DFT results

CrInAl2 (I4/mmm) by BEEF-vdW -> mean atomic volume 16.9 Å^3/atom